Relaxed structures from a DFT study of Cd on Ga's site next to Fe on Ga's site in GaN (P63mc)

They can include metastable forms, forms that only their symmetry keeps from distorting, and reference structures, such as a clean host or a free molecule. Many lattices were held, and may come from another functional. Learned potentials proposed many of the starting structures, and made any amorphous part.

A supercell with the defect (1 Cd, 1 Fe, 76 Ga and 78 N atoms, charge -1, net moment 5 μB), relaxed in HSE06:
156
Lattice="11.1438 -2.7574 5.1846 -1.592 -8.2721 10.3692 6.3679 -5.5148 -10.3692" pbc="T T T"
N 7.958 -6.649 -8.492
Ga 6.363 -7.38 -7.787
N 6.364 -7.355 -5.825
N 9.547 -7.357 -5.823
N 12.723 -7.353 -5.824
N 4.768 -4.595 -5.821
Ga 6.367 -9.189 -5.192
Ga 4.78 -6.432 -5.187
Ga 7.956 -6.44 -5.157
Ga 11.131 -6.431 -5.189
N 6.371 -9.191 -3.241
N 9.557 -9.194 -3.236
N 12.73 -9.194 -3.23
N 15.913 -9.193 -3.232
N 7.953 -6.457 -3.197
N 4.777 -6.434 -3.229
N 11.124 -6.433 -3.23
N 3.181 -3.68 -3.235
N 6.346 -3.667 -3.196
Ga 4.783 -10.105 -2.6
Ga 7.962 -10.105 -2.602
Ga 11.142 -10.115 -2.592
Ga 14.326 -10.111 -2.595
Ga 6.362 -7.36 -2.581
Ga 9.546 -7.359 -2.583
Ga 12.709 -7.355 -2.593
Ga 15.879 -7.343 -2.598
Ga 4.768 -4.598 -2.582
Ga 7.954 -4.599 -2.612
N 4.776 -10.072 -0.66
N 7.965 -10.094 -0.66
N 3.205 -1.855 -0.66
N 6.399 -12.884 -0.634
N 11.145 -10.112 -0.638
N 14.328 -10.11 -0.639
N 6.368 -7.351 -0.629
N 9.556 -7.352 -0.631
N 12.73 -7.356 -0.638
N 3.178 -7.344 -0.639
N 4.777 -4.604 -0.631
N 7.96 -4.596 -0.644
N 11.149 -4.597 -0.632
Ga 11.151 -11.952 0.004
Fe 4.757 -11.94 -0.019
Ga 7.994 -11.938 -0.015
Ga 14.33 -11.948 -0.003
Ga 3.184 -9.184 0.006
Ga 6.373 -9.194 0.002
Ga 9.553 -9.19 0.006
Ga 12.736 -9.192 0.001
Ga 4.775 -6.439 0.005
Ga 7.961 -6.431 -0.003
Ga 11.144 -6.434 0.003
Ga 14.324 -6.436 -0.004
Ga 3.188 -3.68 0.006
Ga 6.37 -3.678 -0.004
Ga 9.549 -3.679 -0.01
Ga 1.599 -0.951 -0.015
N 14.339 -11.945 1.948
N 4.571 -11.834 1.873
N 8.148 -11.843 1.878
N 9.551 -3.68 1.942
N 9.552 -14.706 1.954
N 11.191 -11.947 1.955
N 3.159 -9.152 1.956
N 6.371 -9.194 1.956
N 9.577 -9.154 1.955
N 12.742 -9.187 1.955
N 1.581 -6.427 1.953
N 4.782 -6.444 1.958
N 7.961 -6.43 1.954
N 11.151 -6.425 1.952
N 3.205 -3.715 1.956
N 6.373 -3.677 1.953
Cd 6.362 -12.864 2.584
Ga 9.581 -12.854 2.586
Ga 12.757 -12.868 2.597
Ga 4.75 -10.085 2.587
Ga 7.988 -10.096 2.586
Ga 11.148 -10.109 2.588
Ga 14.33 -10.109 2.592
Ga 6.374 -7.361 2.591
Ga 3.174 -7.334 2.593
Ga 9.561 -7.336 2.594
Ga 12.736 -7.349 2.594
Ga 1.588 -4.591 2.586
Ga 4.789 -4.609 2.592
Ga 7.962 -4.594 2.592
Ga 11.144 -4.59 2.582
Ga 3.185 -1.867 2.584
Ga 6.365 -1.836 2.59
N 14.292 -15.643 4.522
N 9.555 -12.865 4.549
N 1.591 -10.111 4.543
N 4.772 -10.107 4.548
N 7.963 -10.11 4.549
N 11.143 -10.109 4.546
N 6.369 -7.358 4.546
N 9.55 -7.352 4.547
N 3.182 -7.347 4.547
N 12.734 -7.348 4.547
N 1.592 -4.594 4.543
N 4.78 -4.599 4.546
N 7.954 -4.601 4.546
N 11.13 -4.602 4.524
N 12.74 -12.868 4.551
N 6.364 -12.867 4.765
Ga 12.726 -14.709 5.187
Ga 4.766 -11.945 5.213
Ga 7.963 -11.947 5.214
Ga 11.144 -11.95 5.184
Ga 3.184 -9.19 5.178
Ga 6.368 -9.2 5.182
Ga 9.549 -9.192 5.183
Ga 12.732 -9.186 5.184
Ga 1.59 -6.43 5.183
Ga 4.779 -6.436 5.181
Ga 7.958 -6.437 5.184
Ga 11.14 -6.431 5.187
Ga 3.187 -3.676 5.179
Ga 6.367 -3.675 5.184
Ga 9.551 -3.679 5.182
N 12.684 -14.705 7.139
N 11.139 -11.946 7.139
N 3.184 -9.19 7.129
N 6.365 -9.194 7.141
N 9.543 -9.2 7.139
N 11.118 -6.469 7.137
N 1.594 -6.431 7.134
N 4.779 -6.435 7.132
N 7.954 -6.437 7.139
N 7.971 -11.942 7.174
Ga 9.553 -12.869 7.784
Ga 12.732 -12.866 7.77
Ga 1.598 -10.114 7.768
Ga 4.77 -10.106 7.787
Ga 7.957 -10.111 7.787
Ga 11.139 -10.11 7.774
Ga 0.009 -7.354 7.789
Ga 3.188 -7.355 7.767
Ga 6.365 -7.356 7.774
Ga 9.54 -7.368 7.777
N 4.78 -10.108 9.738
N 7.961 -10.106 9.74
N 11.144 -10.109 9.729
N 3.21 -7.361 9.708
N 6.375 -7.353 9.727
N 9.551 -7.357 9.732
Ga 11.147 -11.947 10.369
Ga 3.182 -9.189 10.369
Ga 6.367 -9.188 10.372
Ga 9.554 -9.192 10.375
N 11.149 -11.947 12.32
N 6.368 -9.189 12.322
N 9.555 -9.194 12.327
Ga 7.954 -10.116 12.952
